Calculated properties

When chlorine interstitial in low-density a-InGaZnO₄ with a density of 5.53 g cm⁻³ (mean over sites, Fermi level at the conduction band minimum, against ½Cl₂) is calculated with HSE06 (remark: a learned potential made the glass; not checked against measurements), the formation energy at charge -1 is -1.06 eV.

When a pseudomorphic Re film on V(110) is calculated with GGA-PBEsol (remark: the same calculation in r2SCAN+rVV10 missed its lab check on wetting), the energy per atom to add ML 1, referenced to strain-free bulk metal (negative if wetting) is -0.19 eV, the formation energy per atom of monolayer 2 relative to the unstrained bulk metal is 0.53 eV, the formation energy per atom of monolayer 3 relative to the unstrained bulk metal is 0.32 eV, the Δγ for the first monolayer, bulk-metal reference is -0.49 J m⁻², the binding energy per atom of the first monolayer relative to free atoms (positive = bound) is 8.98 eV and the energy per atom to bury the first monolayer beneath the top substrate layer is -0.15 eV.

We ran transition-state theory on ωB97M-V//r2SCAN+rVV10 on tetrakis(dimethylamido)hafnium adsorbed on a full inhibitor layer of hexamethyldisilazane (bound by SiMe3(NHSiMe3) + H* → SiC3H9* + SiC3H11N; 2.5 per nm²), less one molecule per cell, on amorphous HfO₂ with 6.7 OH/nm² (A = 1.19 nm², P = 10 Pa) (remark: not checked against measurements; one patch of a glass that a learned potential made; with estimated vibrations) and found that its log₁₀ of the equilibrium fractional surface coverage of the undissociated molecule at 250 °C, reactions excluded is -5.1.

When an unsupported ultrathin film of alpha-phase Al₂O₃ (corundum, R3̄c) consisting of 8 cation layers parallel to (011̄2) (indexed in a 4.8 × 4.8 × 13.0 Å basis, double-sided H₂O adsorption, 2 per side per 24 Å² cell) is calculated with r2SCAN+rVV10 (remark: not checked against measurements; sensitive to the arrangement of H; the k-mesh can miss a band edge), the electron affinity (EA) based on the bulk conduction band edge, averaged over the top and bottom surfaces is -0.41 eV.

When the second intermediate (Int2) for OH⁻ attack on SiH₂F-GeH₃ (a cluster representing SiGe) leading to Si–Ge bond rupture in water (3 further explicit waters, etchant at 1 mol/L, associative path; at this point: with the bond broken and a new group on the center) is calculated with B3LYP-D4/C-PCM, the Si–Ge_LG distance (LG: leaving group) is 4.399 Å, the d(Si–O) of the new bond is 1.619 Å and the angle between the newly formed bond and the leaving-group bond is 91 °.

When Mn replacing Ga at an edge-type threading dislocation with an a-type Burgers vector in GaN (space group P6₃mc) (Burgers vector 1/3⟨11-20⟩, line along [0001], glide plane (1-100), core structure: 5/7 ring, one defect per 10.4 Å of line) is calculated with HSE06 on r2SCAN geometries (remark: not checked against measurements), the equilibrium charge state q at the dislocation core for E_F = E_VBM + 51% of E_g is 1 e, the most stable charge state in the bulk with the Fermi level 51% of the way up the gap is -1 e, the core-site defect level (+1/-1) above bulk E_v is 1.74 eV, the ε(+2/+1) − E_VBM in the bulk is 0.45 eV, the ε(+1/0) − E_VBM in the bulk is 0.85 eV and the ε(0/-1) − E_VBM in the bulk is 1.62 eV.

We ran r²SCAN on a Ga atom (neighbours O at 1.86, 1.92, 1.92, 1.94 and 2.02 Å; nearest metal Ga at 2.82 Å; 4.04 Å from the defect) at interstitial H (charge 0; as H on metal; nearest metals Ga at 2.0 Å, Ga at 2.4 Å, Ga at 2.9 Å, Ga at 3.0 Å and Ga at 3.0 Å) in amorphous Ga-Zn oxide (Ga:Zn = 5:1) (remark: a learned potential made the glass; this form is never the stable one in HSE06) and found that its s-projected atomic spin population (PAW sphere) is 0.001 electrons, its p-electron spin moment of the atom within its PAW sphere is 0.002 electrons and its n_d↑ − n_d↓ in the atom's PAW sphere is 0.001 electrons.

We ran GGA-PBEsol on tetragonal (P42/nmc) HfO2 with uncompensated vacancies on 3.12% of the O sites (clamped to the polar phase's (001) plane at -2% biaxial strain, in its own lowest orientation, Hf32O62 cell) (remark: the same calculation in r2SCAN+rVV10 missed its lab check; functionals disagree widely) and found that its average clamped static dielectric constant is 79.0, its zero-frequency relative permittivity along the film normal at constant strain, with the tetrad axis parallel to the normal is 18.3, its lowest principal static dielectric constant at constant strain is 18.3, its intermediate principal value of the clamped static dielectric tensor is 86.3 and its maximum principal value of the clamped static dielectric tensor (constant strain) is 132.4.

We ran rev-vdW-DF2 on the band of the antisymmetric Hf-Cl stretch of Cl bonded to Hf (2 modes per cell) at the reacting site after the step Ge-H* + HfCl4 → Ge-HfCl3* + HCl on (2×1)-reconstructed Ge(100) surface with each dimer atom capped by a single H (1.3 nm² supercell) (remark: not checked against measurements; the product may have lower forms) and found that its per-cell infrared absorption intensity for light polarized normal to the surface is 1.2 km/mol.

We ran ωB97M-V//PBE0-D3(BJ) on the gas-phase reaction Cu(acac)2 + HF → CuF(acac) + Hacac (acac: acetylacetonato) (remark: not checked against measurements) and found that its enthalpy change of the reaction at 298 K is 71.6 kJ mol⁻¹, its ΔG_r at 298 K and 1 bar is 52 kJ mol⁻¹, its ΔG_r at 500 K and 1 bar is 38 kJ mol⁻¹ and its ΔG_r at 700 K and 1 bar is 24 kJ mol⁻¹.

We ran r²SCAN on Cu_Al at the unstable stacking fault along the 1/6[112̄] slip path on (111) in Al (space group Fm3̄m) (remark: not checked against measurements) and found that its ΔE_seg (site adjacent to the fault plane, nearest position, negative = segregation favored) is -0.007 eV, its segregation energy at the lowest-energy site near the fault (negative = bound) is -0.015 eV and its change in fault energy per 1% of sites, estimated for a dilute random solid solution is 0.6 mJ/m².

When the reaction H* + H* → H2(g) (recombinative desorption) at the two atoms of one dimer (Si-H and Si-H) on H-covered Si(001)-2×1, with one C atom just under the site (2.36 nm² cell) is calculated with r2SCAN+rVV10, the zero-point vibrational energy correction to the barrier height is -0.10 eV and the change in the reaction energy on including ZPE, with the products fully separated is -0.17 eV.

When Ni(CO)₄_ads → Ni(CO)₃_ads + CO_ads on the Al/Ni-terminated (110) face of NiAl (areal density of preadsorbed Ni = 22.4 nm⁻²) (0.94 nm² surface supercell) is calculated with harmonic transition-state theory on RPBE//rev-vdW-DF2 (remark: the surface itself rearranges; an adsorbed state may be short-lived; it may split as it lands; may be too fast, as any rise to the separated fragments isn't counted), the log10 of the forward rate constant in s⁻¹ at 200 °C is 5.3, the log10 of the forward rate constant in s⁻¹ at 300 °C is 6.6 and the log10 of the forward rate constant in s⁻¹ at 400 °C is 7.5.

We ran r2SCAN+rVV10 on a neutral C atom on N's site in H-covered GaN(0001)-2×2 with N adatoms (1.05 nm² cell) (remark: this method missed its lab check; includes a rearrangement of the surface; the polar slab has an unscreened field) and found that its segregation energy from the sixth atomic layer to an adatom's place (negative if favourable) is -0.87 eV.

We ran PBE0-D3(BJ)//ωB97X-D3(BJ) on the gas-phase dissociative electron attachment e⁻ + SiF2BrI → SiF2I + Br⁻ (remark: not checked against measurements) and found that its E_th (thermochemical, 0 K) is 0.67 eV.

When Ga_Ru at the (110) APB in RuAl (space group Pm3̄m) (R = 1/2[11̄1], after in-plane sliding away from the ideal structure) is calculated with r²SCAN, the Bader charge of Ga at the site nearest the fault plane is -0.36 e, the nearest-neighbour distance of Ga at the site closest to the fault plane is 2.639 Å, the nearest-neighbor distance of Ga far from the fault is 2.711 Å and the defect relaxation volume away from the fault, in the bulk-like region is 2.6 Å³.

We ran r²SCAN on the 12 Ga atoms in amorphous oxide of Ga and Zn in the atomic ratio 1:5 (pristine, quenched model 1) (remark: not checked against measurements; a learned potential made the glass) and found that its standard deviation of the initial-state Ga 1s core-level shift across atoms is 0.29 eV, its lowest Ga 1s binding energy relative to the mean over Ga atoms (initial state) is -0.53 eV and its initial-state E_B,max − ⟨E_B⟩ for the Ga 1s level of these atoms is 0.54 eV.

When gaseous SiMe3(NHSiMe3)⁺ (doublet, cation of: hexamethyldisilazane (HMDS)) is calculated with ωB97X-D3(BJ), the Hirshfeld charge on the central silicon is 0.47 e, the least positive methyl ligand charge (Hirshfeld) is 0.00 e, the q_max (Hirshfeld, single CH3 ligand) is 0.01 e, the Hirshfeld charge on the trimethylsilylamido ligand is 0.54 e, the Hirshfeld spin population on the central Si atom is 0.04 and the lowest Hirshfeld spin population among the CH3 ligands is 0.02.

We ran PBE0-D3(BJ)//ωB97X-D3(BJ) on the gas-phase dissociative ionization e⁻ + Pt(CO)3(PH3) → Pt(CO)2(PH3) + CO⁺ + 2 e⁻ (remark: not checked against measurements) and found that its E_th (thermochemical, 0 K) is 14.82 eV.

When an O vacancy near the interface of SiO2 on Si(001) (0.2 Å into the Si from interface 2, at a site bonded to 2 Si) is calculated with HSE06 (remark: one site in one model), the integrated spin density in charge state 0 is 0.00 Bohr magnetons and the shortest distance between Si atoms on opposite sides of the vacancy, charge state 0 is 2.58 Å.

We ran PBE0-D4//rev-vdW-DF2 on solid Ta(NMe2)4Cl (P21/c molecular crystal with 4 formula units in the primitive unit cell) (remark: the same calculation in rev-vdW-DF2 missed its lab check on differences between like compounds) and found that its energy of sublimation in the static-lattice approximation is 86.3 kJ mol⁻¹, its Δ_subH at 298 K (approximated by static Δ_subE − 2RT) is 81.3 kJ mol⁻¹ and its static sublimation energy (D4 dispersion term only) is 88.9 kJ mol⁻¹.

When As on N's site in wurtzite InN (space group P63mc) is calculated with DD-RSH-CAM (remark: an unsure finite-size correction; not converged with the cell's size; this method missed its lab check on levels), the zero-phonon line for hole capture in charge state 0 is 0.38 eV, the Franck–Condon relaxation energy on hole trapping by the 0 charge state is 0.21 eV, the avg. phonon energy (h⁺ capture at q = 0) is 46 meV, the Huang–Rhys factor (lower bound) for hole capture in the 0 charge state is 4.6 and the classical NMP hole-capture barrier (initial charge state 0) is 0.03 eV.

When [Zn(H₂O)₆]²⁺ + C₃H₆NO₂⁻ = [Zn(C₃H₆NO₂)(H₂O)₄]⁺ + 2 H₂O (aqueous) (ligand, in any protonation state: L-alaninate) is calculated with PBE0-D3(BJ)/SMD//B3LYP-D4 with 12 explicit outer waters (remark: the same calculation in ωB97M-V/SMD missed its lab check; the method's mean absolute error on like measurements is 2.2 log units), the common logarithm of the equilibrium binding constant at 25 °C is 8.6.

When an O atom (neighbours Ga at 1.90 Å (which has 5 O), Ga at 2.00 Å (5 O), Ga at 2.09 Å (5 O), Ga at 2.16 Å (4 O); 2.52 Å from the defect) at an O vacancy holding one H (charge 0; as H on metal; the missing O was bonded to 3 Ga; nearest metals Ga at 1.9 Å, Ga at 2.0 Å, Ga at 2.4 Å, Ga at 3.4 Å and Ga at 3.6 Å) in amorphous Ga₂O₃ (a-Ga₂O₃) is calculated with LAK on r2SCAN geometries (remark: not checked against measurements; a learned potential made the glass; it may ionize in a larger cell; this form is never the stable one in HSE06), the isotropic component of the ¹⁷O hyperfine tensor is -76.9 MHz, the ¹⁷O hyperfine tensor eigenvalue closest to zero is -68.6 MHz, the oxygen-17 principal hyperfine parameter A of intermediate magnitude is -68.7 MHz and the largest-magnitude principal value of the ¹⁷O hyperfine tensor is -93.5 MHz.